{"compound": "uncovered (110) face of tungsten", "system": "surface W atom (bonded to 10 W, and to Cl of the adsorbate; 0.1 Å above the adsorbate-free surface's top heavy atom; one of 4 alike) beside intact adsorbed TaCl5, coverage 0.88 per nm²", "method": "PBEsol ΔSCF on r2SCAN+rVV10 geometries", "remark": "its lab check passed, but had no case like this; partly dissociated, with a bond stretched by over 18%; at best metastable, as a reacted form is lower", "core-level W 4f7/2 binding energy (from the Fermi level, calibrated to one measured line) [eV]": 31.30, "core-level W 4f7/2 binding-energy shift (relative to the substrate's own line) [eV]": -0.09}
{"compound": "bare GaN(10-10)", "system": "W atom (in C6O5W; bonded to 6 C, and to Ga of the surface) of reacted W(CO)6 (split into C6O5W (on Ga and N) and O (on Ga)), coverage 1.01 per nm²", "method": "PBEsol ΔSCF on r2SCAN+rVV10 geometries", "remark": "its lab check passed, but had no case like this; its calibration, in a metal, may not carry over; other products may be lower; less sure for a transition metal in a compound", "core-level W 4f7/2 binding energy (from the vacuum level of the adsorbate-free surface, calibrated to one measured line) [eV]": 36.65}
{"compound": "amorphous Al2O3 on amorphous InGaZnO4", "system": "added W atom (bonded to 6 O at 1.78 to 2.28 Å; 6.7 Å into the amorphous InGaZnO4 from the interface) at W on Ga's site with added H (charge +4; 6.7 Å into the amorphous InGaZnO4 from the interface) in a stack", "method": "PBEsol ΔSCF on HSE06 geometries", "remark": "atoms' shifts narrowly missed their lab check; one small model of the interface; includes a wider rearrangement of the stack; a final state kept from drawing electrons into an empty level", "core-level W 4f7/2 binding energy (from the valence band maximum of amorphous InGaZnO4, calibrated to one measured line) [eV]": 33.53}
{"compound": "uncovered (111) face of iridium", "system": "W atom (in C5O5W; bonded to 5 C, and to 3 Ir of the surface) of the adsorbed product of the step W(CO)6 → W(CO)5* + CO*, coverage 0.98 per nm²", "method": "RPBE ΔSCF on r2SCAN+rVV10 geometries", "remark": "its lab check passed, but had no case like this; its calibration, in a metal, may not carry over; the product may have lower forms; less sure for a transition metal in a compound", "core-level W 4f7/2 binding energy (from the Fermi level, calibrated to one measured line) [eV]": 30.99}
{"compound": "uncovered (0001) face of cobalt", "system": "W atom (bonded to 6 C, and to 2 Co of the surface) of intact adsorbed W(CO)6, coverage 1.19 per nm²", "method": "RPBE ΔSCF on r2SCAN+rVV10 geometries", "remark": "its lab check passed, but had no case like this; its calibration, in a metal, may not carry over; at best metastable, as a reacted form is lower; less sure for a transition metal in a compound", "core-level W 4f7/2 binding energy (from the Fermi level, calibrated to one measured line) [eV]": 31.16}
{"compound": "orthorhombic Hf0.5Zr0.5O2 between W(001) electrodes with 6.0 more O per nm²", "system": "W atom (bonded to 1 O at 1.95 Å, 1 N at 2.08 Å and 6 W at 2.72 to 3.32 Å; bonded to the added N; in the electrode's outer plane that the polarization points away from) at N on O's site (1.3 Å outside the electrode's outer plane that the polarization points away from) in a stack", "method": "PBEsol ΔSCF on r2SCAN geometries", "remark": "atoms' shifts narrowly missed their lab check; one small model of the interface; the stack has a lower, rebuilt form", "core-level W 4f7/2 binding energy (from the Fermi level, calibrated to one measured line) [eV]": 31.36, "core-level W 4f binding-energy shift (relative to the mean line inside the electrode without the defect) [eV]": 0.31, "initial-state part of the W 4f shift (relative to the mean line inside the electrode without the defect) [eV]": 0.41, "final-state (screening) part of the W 4f shift (relative to the mean line inside the electrode without the defect) [eV]": -0.10}
{"compound": "bare cubic TaN(100), distorted", "system": "W atom (bonded to 6 F, and to N and Ta of the surface) of intact adsorbed WF6, coverage 0.65 per nm²", "method": "PBEsol ΔSCF on r2SCAN+rVV10 geometries", "remark": "its lab check passed, but had no case like this; the thin slab distorts; the surface is metastable, as it has a lower form; a lower magnetic state wasn't used; the slab is probably too thin, so it may be 0.4 eV off; its calibration, in a metal, may not carry over; a bond of the surface opens; less sure for a transition metal in a compound", "core-level W 4f7/2 binding energy (from the Fermi level, calibrated to one measured line) [eV]": 33.36}
{"compound": "W(110)/a-SiO2/W(110) MIM structure with 1.8 added oxygen atoms per nm²", "system": "W atom (bonded to 1 O at 2.05 Å and 10 W at 2.70 to 3.21 Å; bonded to the added O; 4.4 Å into the electrode from the electrode's other outer plane) at interstitial O (3.6 Å into the electrode from the electrode's outer plane) in a stack", "method": "PBEsol ΔSCF on r2SCAN geometries", "remark": "atoms' shifts narrowly missed their lab check; one small model of the interface; the stack has a lower, rebuilt form", "core-level W 4f7/2 binding energy (from the Fermi level, calibrated to one measured line) [eV]": 31.36, "core-level W 4f binding-energy shift (relative to the mean line inside the electrode without the defect) [eV]": 0.21, "initial-state part of the W 4f shift (relative to the mean line inside the electrode without the defect) [eV]": 0.30, "final-state (screening) part of the W 4f shift (relative to the mean line inside the electrode without the defect) [eV]": -0.09}